tetragonal zirconium oxide (ZrO2) [I41/amd], at the lattice parameters of TiO2 | DFT-PBE | static dielectric constant 22.7; vs lab value: unstrained ZrO2 (phase not stated): static permittivity = 25 (approximate value)